Relaxed structures from a DFT study of the etch step (*O)2SiF2 + HF(g) + H2O(g) → (*O)SiF3 + *OH + H2O(g) (HF breaking the Si-O back bond, with H2O as the proton's relay) on α-quartz SiO2(0001) with 9.7 F per nm²

They can include metastable forms, forms that only their symmetry keeps from distorting, and reference structures, such as a clean host or a free molecule. Many lattices were held, and may come from another functional. Learned potentials proposed many of the starting structures, and made any amorphous part.

A slab (15 F, 17 H, 71 O and 35 Si atoms), relaxed in r2SCAN+rVV10 with the first 56 atoms held:
138
Lattice="12.8783 0 0 -6.4392 11.153 0 0 0 25" pbc="T T F"
O 4.898 0.035 6
H 0.004 0.703 6.009
O 0.299 1.628 6
H 8.283 2.296 6.009
O 8.578 3.221 6
H 3.683 3.89 6.009
O 3.978 4.815 6
H -0.916 5.483 6.009
O -0.621 6.408 6
H 7.363 7.076 6.009
O 7.658 8.001 6
H 2.764 8.669 6.009
O 3.058 9.595 6
H -1.836 10.263 6.009
H 6.634 0.006 6.192
H 2.035 1.599 6.192
H 10.314 3.192 6.192
H 5.714 4.786 6.192
H 1.115 6.379 6.192
H -3.484 7.972 6.192
H 4.794 9.565 6.192
O 7.541 0.274 6.441
O 2.942 1.867 6.441
O -1.658 3.46 6.441
O 6.621 5.053 6.441
O 2.022 6.647 6.441
O -2.578 8.24 6.441
O 5.701 9.833 6.441
Si 4.106 0.968 7.098
Si -0.493 2.562 7.098
Si 7.786 4.155 7.098
Si 3.187 5.748 7.098
Si -1.413 7.341 7.098
Si 6.866 8.935 7.098
Si 2.267 10.528 7.098
O 9.677 0.513 7.697
O 5.077 2.107 7.697
O 0.478 3.7 7.697
O 8.757 5.293 7.697
O 4.157 6.887 7.697
O -0.442 8.48 7.697
O -5.042 10.073 7.697
O -0.869 1.538 8.291
O 7.41 3.131 8.291
O 2.81 4.724 8.291
O -1.789 6.317 8.291
O 6.49 7.911 8.291
O 1.891 9.504 8.291
O -2.709 11.097 8.291
Si 10.744 0.739 8.89
Si 6.144 2.333 8.89
Si 1.545 3.926 8.89
Si -3.054 5.519 8.89
Si 5.225 7.113 8.89
Si 0.625 8.706 8.89
Si -3.974 10.299 8.89
O 6.638 0.92 9.491
O 2.04 2.514 9.488
O 10.321 4.105 9.486
O 5.724 5.7 9.489
O 1.118 7.293 9.489
O -3.477 8.888 9.491
O 4.811 10.48 9.482
O 10.046 1.572 10.089
O 5.445 3.167 10.086
O 0.844 4.763 10.086
O 9.131 6.353 10.089
O 4.522 7.946 10.083
O -0.075 9.541 10.087
O -4.67 11.137 10.086
Si 1.718 1.479 10.689
Si 9.995 3.07 10.685
Si 5.393 4.663 10.684
Si 0.793 6.258 10.689
Si -3.808 7.851 10.688
Si 4.48 9.443 10.677
Si -0.132 11.037 10.688
O 4.846 0.149 11.312
O 0.251 1.741 11.305
O 8.527 3.334 11.298
O 3.925 4.928 11.295
O -0.668 6.53 11.316
O 7.596 8.102 11.287
O 3.006 9.717 11.272
O 7.4 0.076 11.867
O 2.812 1.688 11.861
O -1.795 3.267 11.864
O 6.477 4.85 11.869
O 1.886 6.456 11.863
O -2.723 8.044 11.873
O 5.558 9.631 11.864
Si 4.097 0.956 12.501
Si -0.486 2.563 12.487
Si 7.788 4.148 12.486
Si 3.194 5.748 12.483
Si -1.416 7.341 12.499
Si 6.877 8.932 12.479
Si 2.278 10.524 12.466
O 9.69 0.502 13.082
O 5.085 2.076 13.127
O 0.489 3.699 13.092
O 8.759 5.282 13.097
O 4.172 6.881 13.085
O -0.444 8.473 13.125
O -5.018 10.06 13.06
O -0.873 1.559 13.691
O 7.414 3.13 13.682
O 2.815 4.741 13.684
O -1.798 6.33 13.697
O 6.497 7.921 13.681
O 1.914 9.495 13.657
O -2.744 11.103 13.683
Si 10.812 0.644 14.23
Si 6.23 2.213 14.244
Si 1.611 3.844 14.24
Si -3.001 5.43 14.247
Si 5.294 7.025 14.232
Si 0.721 8.595 14.225
Si -3.96 10.248 14.278
F 6.837 0.803 14.622
F 2.182 2.435 14.639
F 10.447 4.014 14.64
F 5.855 5.608 14.632
F 1.28 7.175 14.609
F 4.94 10.383 14.625
F -3.435 8.832 14.719
F -4.743 10.918 15.449
F 10.161 1.249 15.521
F 0.979 4.477 15.523
F 9.247 6.046 15.537
F 4.658 7.649 15.519
F 5.662 2.803 15.58
F 0.174 9.23 15.553
F -2.293 10.913 16.438
H 0.571 10.887 16.922
H -1.454 11.027 16.892
O 6.389 0.101 17.561
H 6.607 1.036 17.634

A slab (15 F, 17 H, 71 O and 35 Si atoms), relaxed in r2SCAN+rVV10 with the first 56 atoms held:
138
Lattice="12.8783 0 0 -6.4392 11.153 0 0 0 25" pbc="T T F"
O 4.898 0.035 6
H 0.004 0.703 6.009
O 0.299 1.628 6
H 8.283 2.296 6.009
O 8.578 3.221 6
H 3.683 3.89 6.009
O 3.978 4.815 6
H -0.916 5.483 6.009
O -0.621 6.408 6
H 7.363 7.076 6.009
O 7.658 8.001 6
H 2.764 8.669 6.009
O 3.058 9.595 6
H -1.836 10.263 6.009
H 6.634 0.006 6.192
H 2.035 1.599 6.192
H 10.314 3.192 6.192
H 5.714 4.786 6.192
H 1.115 6.379 6.192
H -3.484 7.972 6.192
H 4.794 9.565 6.192
O 7.541 0.274 6.441
O 2.942 1.867 6.441
O -1.658 3.46 6.441
O 6.621 5.053 6.441
O 2.022 6.647 6.441
O -2.578 8.24 6.441
O 5.701 9.833 6.441
Si 4.106 0.968 7.098
Si -0.493 2.562 7.098
Si 7.786 4.155 7.098
Si 3.187 5.748 7.098
Si -1.413 7.341 7.098
Si 6.866 8.935 7.098
Si 2.267 10.528 7.098
O 9.677 0.513 7.697
O 5.077 2.107 7.697
O 0.478 3.7 7.697
O 8.757 5.293 7.697
O 4.157 6.887 7.697
O -0.442 8.48 7.697
O -5.042 10.073 7.697
O -0.869 1.538 8.291
O 7.41 3.131 8.291
O 2.81 4.724 8.291
O -1.789 6.317 8.291
O 6.49 7.911 8.291
O 1.891 9.504 8.291
O -2.709 11.097 8.291
Si 10.744 0.739 8.89
Si 6.144 2.333 8.89
Si 1.545 3.926 8.89
Si -3.054 5.519 8.89
Si 5.225 7.113 8.89
Si 0.625 8.706 8.89
Si -3.974 10.299 8.89
O 6.628 0.918 9.494
O 2.039 2.516 9.494
O 10.325 4.105 9.483
O 5.722 5.699 9.484
O 1.12 7.294 9.489
O -3.477 8.887 9.49
O 4.811 10.479 9.478
O 10.048 1.572 10.089
O 5.447 3.168 10.087
O 0.845 4.765 10.086
O 9.131 6.353 10.089
O 4.523 7.944 10.084
O -0.078 9.538 10.087
O -4.671 11.137 10.085
Si 1.717 1.477 10.692
Si 10.001 3.072 10.683
Si 5.393 4.665 10.682
Si 0.797 6.261 10.69
Si -3.807 7.85 10.688
Si 4.48 9.443 10.675
Si -0.138 11.033 10.691
O 4.842 0.135 11.324
O 0.25 1.738 11.31
O 8.532 3.339 11.293
O 3.928 4.928 11.298
O -0.662 6.535 11.321
O 7.596 8.101 11.286
O 3.004 9.716 11.265
O 7.398 0.075 11.864
O 2.81 1.679 11.867
O -1.789 3.269 11.863
O 6.482 4.859 11.862
O 1.891 6.459 11.864
O -2.719 8.045 11.87
O 5.558 9.634 11.861
Si 4.094 0.946 12.511
Si -0.485 2.561 12.493
Si 7.796 4.161 12.475
Si 3.199 5.753 12.485
Si -1.413 7.348 12.502
Si 6.881 8.941 12.475
Si 2.278 10.522 12.461
O -5.01 10.074 13.038
O 9.69 0.504 13.07
O 5.088 2.072 13.122
O 0.496 3.691 13.098
O 8.767 5.292 13.087
O 4.181 6.884 13.084
O -0.448 8.486 13.129
O -0.88 1.56 13.696
O 7.418 3.144 13.674
O 2.817 4.75 13.688
O -1.794 6.337 13.7
O 6.5 7.937 13.683
O 1.917 9.493 13.651
O -2.744 11.111 13.711
Si 10.798 0.649 14.23
Si 6.245 2.213 14.222
Si 1.617 3.847 14.245
Si -2.995 5.431 14.242
Si 5.301 7.034 14.233
Si 0.716 8.611 14.232
Si -3.971 10.245 14.279
F 6.86 0.803 14.592
F 2.202 2.443 14.647
F 10.454 4.012 14.623
F 5.867 5.617 14.631
F 1.261 7.189 14.627
F 4.922 10.39 14.633
F -3.476 8.81 14.691
F -4.784 10.916 15.43
F 10.131 1.262 15.508
F 0.984 4.478 15.528
F 9.244 6.029 15.536
F 4.66 7.65 15.52
F 0.174 9.27 15.549
F 5.679 2.776 15.576
F -2.415 10.598 16.479
H 0.41 11.144 16.83
H -1.596 10.924 16.869
O 6.18 0.323 17.441
H 6.203 1.283 17.354

A slab (15 F, 17 H, 71 O and 35 Si atoms), relaxed in r2SCAN+rVV10 with the first 56 atoms held:
138
Lattice="12.8783 0 0 -6.4392 11.153 0 0 0 25" pbc="T T F"
O 4.898 0.035 6
H 0.004 0.703 6.009
O 0.299 1.628 6
H 8.283 2.296 6.009
O 8.578 3.221 6
H 3.683 3.89 6.009
O 3.978 4.815 6
H -0.916 5.483 6.009
O -0.621 6.408 6
H 7.363 7.076 6.009
O 7.658 8.001 6
H 2.764 8.669 6.009
O 3.058 9.595 6
H -1.836 10.263 6.009
H 6.634 0.006 6.192
H 2.035 1.599 6.192
H 10.314 3.192 6.192
H 5.714 4.786 6.192
H 1.115 6.379 6.192
H -3.484 7.972 6.192
H 4.794 9.565 6.192
O 7.541 0.274 6.441
O 2.942 1.867 6.441
O -1.658 3.46 6.441
O 6.621 5.053 6.441
O 2.022 6.647 6.441
O -2.578 8.24 6.441
O 5.701 9.833 6.441
Si 4.106 0.968 7.098
Si -0.493 2.562 7.098
Si 7.786 4.155 7.098
Si 3.187 5.748 7.098
Si -1.413 7.341 7.098
Si 6.866 8.935 7.098
Si 2.267 10.528 7.098
O 9.677 0.513 7.697
O 5.077 2.107 7.697
O 0.478 3.7 7.697
O 8.757 5.293 7.697
O 4.157 6.887 7.697
O -0.442 8.48 7.697
O -5.042 10.073 7.697
O -0.869 1.538 8.291
O 7.41 3.131 8.291
O 2.81 4.724 8.291
O -1.789 6.317 8.291
O 6.49 7.911 8.291
O 1.891 9.504 8.291
O -2.709 11.097 8.291
Si 10.744 0.739 8.89
Si 6.144 2.333 8.89
Si 1.545 3.926 8.89
Si -3.054 5.519 8.89
Si 5.225 7.113 8.89
Si 0.625 8.706 8.89
Si -3.974 10.299 8.89
O 6.638 0.92 9.493
O 2.042 2.516 9.493
O 10.318 4.106 9.49
O 5.724 5.701 9.491
O 1.118 7.292 9.488
O -3.474 8.889 9.491
O 4.808 10.48 9.483
O 10.045 1.572 10.089
O 5.448 3.168 10.088
O 0.844 4.762 10.087
O 9.131 6.355 10.089
O 4.522 7.946 10.085
O -0.073 9.539 10.088
O -4.672 11.136 10.085
Si 1.713 1.478 10.688
Si 9.991 3.069 10.686
Si 5.397 4.664 10.686
Si 0.794 6.258 10.688
Si -3.801 7.853 10.691
Si 4.476 9.444 10.68
Si -0.132 11.034 10.687
O 4.837 0.141 11.297
O 0.244 1.743 11.299
O 8.524 3.331 11.303
O 3.931 4.925 11.303
O -0.663 6.527 11.321
O 7.608 8.114 11.298
O 3.004 9.718 11.278
O 7.392 0.074 11.872
O 2.797 1.677 11.872
O -1.801 3.264 11.868
O 6.481 4.854 11.871
O 1.891 6.453 11.859
O -2.709 8.046 11.868
O 5.558 9.634 11.863
Si 4.092 0.94 12.49
Si -0.495 2.553 12.487
Si 7.789 4.148 12.49
Si 3.197 5.75 12.484
Si -1.407 7.344 12.506
Si 6.88 8.945 12.484
Si 2.27 10.519 12.476
O 9.68 0.503 13.087
O 5.076 2.067 13.11
O 0.482 3.687 13.098
O 8.761 5.276 13.107
O 4.171 6.881 13.094
O -0.438 8.471 13.135
O -5.031 10.084 13.074
O -0.875 1.546 13.687
O 7.403 3.131 13.685
O 2.811 4.738 13.684
O -1.796 6.326 13.696
O 6.495 7.929 13.681
O 1.911 9.492 13.664
O -2.74 11.088 13.679
Si 10.801 0.642 14.235
Si 6.221 2.206 14.228
Si 1.59 3.874 14.244
Si 5.294 7.038 14.238
Si 0.723 8.591 14.248
Si -2.994 5.425 14.252
Si -3.939 10.207 14.276
F 6.802 0.807 14.641
F 10.461 4.009 14.638
F 5.852 5.621 14.648
F 1.3 7.161 14.583
F -3.496 8.741 14.627
F 4.929 10.382 14.632
F 2.163 2.473 14.71
F 10.172 1.265 15.525
F 5.595 2.83 15.535
F 0.959 4.516 15.523
F 9.254 6.029 15.548
F 4.66 7.666 15.523
F -4.706 10.901 15.459
F 0.182 9.186 15.581
F -2.268 10.38 16.242
H 3.968 0.074 16.671
H 2.751 1.674 16.715
H 4.213 2.116 16.858
O 3.573 1.466 17.175

A slab (15 F, 15 H, 70 O and 35 Si atoms), relaxed in r2SCAN+rVV10 with the first 56 atoms held:
135
Lattice="12.8783 0 0 -6.4392 11.153 0 0 0 25" pbc="T T F"
O 4.898 0.035 6
H 0.004 0.703 6.009
O 0.299 1.628 6
H 8.283 2.296 6.009
O 8.578 3.221 6
H 3.683 3.89 6.009
O 3.978 4.815 6
H -0.916 5.483 6.009
O -0.621 6.408 6
H 7.363 7.076 6.009
O 7.658 8.001 6
H 2.764 8.669 6.009
O 3.058 9.595 6
H -1.836 10.263 6.009
H 6.634 0.006 6.192
H 2.035 1.599 6.192
H 10.314 3.192 6.192
H 5.714 4.786 6.192
H 1.115 6.379 6.192
H -3.484 7.972 6.192
H 4.794 9.565 6.192
O 7.541 0.274 6.441
O 2.942 1.867 6.441
O -1.658 3.46 6.441
O 6.621 5.053 6.441
O 2.022 6.647 6.441
O -2.578 8.24 6.441
O 5.701 9.833 6.441
Si 4.106 0.968 7.098
Si -0.493 2.562 7.098
Si 7.786 4.155 7.098
Si 3.187 5.748 7.098
Si -1.413 7.341 7.098
Si 6.866 8.935 7.098
Si 2.267 10.528 7.098
O 9.677 0.513 7.697
O 5.077 2.107 7.697
O 0.478 3.7 7.697
O 8.757 5.293 7.697
O 4.157 6.887 7.697
O -0.442 8.48 7.697
O -5.042 10.073 7.697
O -0.869 1.538 8.291
O 7.41 3.131 8.291
O 2.81 4.724 8.291
O -1.789 6.317 8.291
O 6.49 7.911 8.291
O 1.891 9.504 8.291
O -2.709 11.097 8.291
Si 10.744 0.739 8.89
Si 6.144 2.333 8.89
Si 1.545 3.926 8.89
Si -3.054 5.519 8.89
Si 5.225 7.113 8.89
Si 0.625 8.706 8.89
Si -3.974 10.299 8.89
O 6.689 0.924 9.457
O 2.041 2.524 9.519
O 10.312 4.112 9.504
O 5.715 5.699 9.493
O 1.116 7.293 9.489
O -3.444 8.895 9.481
O 4.814 10.491 9.511
O 10.029 1.573 10.077
O 5.439 3.162 10.085
O 0.813 4.761 10.067
O 9.121 6.373 10.08
O 4.53 7.952 10.086
O -0.078 9.542 10.08
O -4.682 11.132 10.083
Si -0.12 11.051 10.647
Si 1.696 1.469 10.7
Si 9.967 3.063 10.687
Si 5.375 4.658 10.686
Si 0.762 6.251 10.673
Si -3.8 7.872 10.68
Si 4.474 9.444 10.697
O 4.841 0.219 11.189
O 0.218 1.731 11.292
O 8.493 3.321 11.288
O 3.901 4.928 11.282
O -0.7 6.543 11.291
O 7.624 8.219 11.273
O 2.993 9.712 11.28
O 7.373 0.063 11.863
O 2.757 1.624 11.911
O -1.835 3.241 11.88
O 6.455 4.846 11.874
O 1.828 6.418 11.87
O -2.742 8.041 11.892
O 5.534 9.609 11.912
Si 4.118 0.947 12.445
Si -0.523 2.53 12.489
Si 7.763 4.131 12.486
Si 3.134 5.703 12.48
Si -1.436 7.325 12.497
Si 6.824 8.853 12.525
Si 2.247 10.507 12.473
O 9.646 0.486 13.102
O 5.054 2.125 13.05
O 0.437 3.667 13.106
O 8.753 5.254 13.089
O 4.047 6.855 13.129
O -0.506 8.487 13.143
O -5.184 9.884 13.421
O 6.455 7.645 13.525
H -2.03 10.212 13.594
O -2.595 10.993 13.589
O 11.98 1.508 13.679
O 7.385 3.121 13.686
O 2.776 4.666 13.656
O -1.803 6.297 13.682
O 1.87 9.471 13.652
Si 10.768 0.633 14.248
Si 6.166 2.223 14.213
Si 1.568 3.801 14.247
Si -3.009 5.402 14.239
Si 5.219 6.92 14.227
Si 0.675 8.595 14.246
F 6.721 0.791 14.573
F 1.211 7.165 14.619
F 2.123 2.394 14.662
F 10.436 3.994 14.655
F 5.679 5.48 14.662
F 4.883 10.372 14.665
F -3.285 8.862 14.921
Si -4.604 9.73 14.924
F 10.144 1.281 15.526
F 5.549 2.812 15.522
F 0.955 4.466 15.523
F 9.234 6.049 15.513
F 4.697 7.657 15.502
F 0.092 9.239 15.546
F -4.404 11.1 15.635
F 7.264 8.933 15.825
